DFT results

polar orthorhombic (Pca21) HfO2 with La on 9.38% of the cation sites and V on 9.38% of the cation sites (stress-free, one quasi-random Hf26La3V3O64 cell) was studied in PBEsol (remark: not checked against measurements; the polar phase is strongly distorted), where its Hill bulk modulus equals 112 GPa and its Hill shear modulus equals 59 GPa.

Within r2SCAN+rVV10, P42/nmc tetragonal Hf$_{0.5}$Zr$_{0.5}$O$_2$ containing 6.25% barium and 6.25% tungsten on the metal sites (unstressed, disorder represented by a single Hf$_{14}$Zr$_{14}$Ba$_2$W$_2$O$_{64}$ quasirandom cell) (remark: not checked against measurements; the tetragonal cell is distorted, and is tetragonal only on average) is found to have a Hill bulk modulus of 186 GPa and a Hill shear modulus of 53 GPa.

Within r2SCAN+rVV10, HfO$_2$:La (monoclinic P21/c, La = 6.25% of cations, compensating V_O = 1.56% of O sites, adjacent cation planes ⊥ polar-phase b filled sequentially with La) (fully relaxed Hf$_{30}$La$_2$O$_{63}$ supercell) (remark: not checked against measurements) is found to have a Hill bulk modulus of 171 GPa and a Hill shear modulus of 96 GPa.

Within PBEsol, polar orthorhombic (Pca21) ZrO2 with Ge on 3.12% of the cation sites and Sn on 3.12% of the cation sites (stress-free, one quasi-random Zr30GeSnO64 cell) (remark: not checked against measurements) is found to have a Hill bulk modulus of 189 GPa and a Hill shear modulus of 96 GPa.

polar orthorhombic (Pca21) ZrO2 with Pr on 12.5% of the cation sites and compensating vacancies on 3.12% of the O sites (stress-free, one quasi-random Zr28Pr4O62 cell) was studied in r2SCAN (remark: not checked against measurements; the polar phase is strongly distorted), where its Hill bulk modulus equals 186 GPa and its Hill shear modulus equals 81 GPa.

Within LDA, HfO$_2$:(Sr,Mo) in the polar Pca2₁ phase, on 6.25% and 6.25% of cation sites respectively (unstressed, disorder represented by a single Hf$_{28}$Sr$_2$Mo$_2$O$_{64}$ quasirandom cell) (remark: not checked against measurements; uncertain, as one strain is very soft) is found to have a Hill bulk modulus of 214 GPa and a Hill shear modulus of 105 GPa.

polar orthorhombic (Pca21) Hf0.5Zr0.5O2 with Ca on 3.12% of the cation sites and Ta on 6.25% of the cation sites (stress-free, one quasi-random Zr15Hf14Ta2CaO64 cell) was studied in LDA (remark: not checked against measurements), where its Hill bulk modulus equals 227 GPa and its Hill shear modulus equals 113 GPa.

polar orthorhombic (Pca21) Hf0.75Zr0.25O2 with Ge on 6.25% of the cation sites (stress-free, one quasi-random Hf23Zr7Ge2O64 cell) was studied in LDA (remark: not checked against measurements; uncertain, as one strain is very soft), where its Hill bulk modulus equals 215 GPa and its Hill shear modulus equals 106 GPa.

Within HSE06, Hf$_{0.5}$Zr$_{0.5}$O$_2$:(La,P) in the polar Pca2₁ phase, on 3.12% and 3.12% of cation sites respectively (unstressed, disorder represented by a single Hf$_{15}$Zr$_{15}$LaPO$_{64}$ quasirandom cell) (remark: not checked against measurements) is found to have a Hill bulk modulus of 191 GPa and a Hill shear modulus of 96 GPa.

polar orthorhombic (Pca21) HfO2 with Al on 3.12% of the cation sites, Sc on 3.12% of the cation sites and compensating vacancies on 1.56% of the O sites (stress-free, one quasi-random Hf30AlScO63 cell) was studied in PBEsol (remark: not checked against measurements), where its Hill bulk modulus equals 206 GPa and its Hill shear modulus equals 104 GPa.

Pr-substituted polar orthorhombic HfO$_2$ with Pr on 18.8% of cation sites and 4.69% of the O sites vacant to compensate it (unstressed, disorder represented by a single Hf$_{26}$Pr$_6$O$_{61}$ quasirandom cell) was studied in r2SCAN (remark: not checked against measurements; the polar phase is strongly distorted), where its Hill bulk modulus equals 197 GPa and its Hill shear modulus equals 89 GPa.

HfO$_2$:(Y,Mo) in the polar Pca2₁ phase, on 12.5% and 6.25% of cation sites respectively (unstressed, disorder represented by a single Hf$_{26}$Y$_4$Mo$_2$O$_{64}$ quasirandom cell) was studied in HSE06 (remark: not checked against measurements), where its Hill bulk modulus equals 172 GPa and its Hill shear modulus equals 95 GPa.

Within r2SCAN+rVV10, tetragonal (P42/nmc) HfO2 with N on 3.12% of the anion sites and H on 3.12% of the anion sites (stress-free, Hf32O60N2H2 cell) (remark: not checked against measurements) is found to have a Hill bulk modulus of 203 GPa and a Hill shear modulus of 66 GPa.

Within PBEsol, HfO$_2$:(Sr,W) in the polar Pca2₁ phase, on 6.25% and 6.25% of cation sites respectively (unstressed, disorder represented by a single Hf$_{28}$Sr$_2$W$_2$O$_{64}$ quasirandom cell) (remark: not checked against measurements) is found to have a Hill bulk modulus of 197 GPa and a Hill shear modulus of 99 GPa.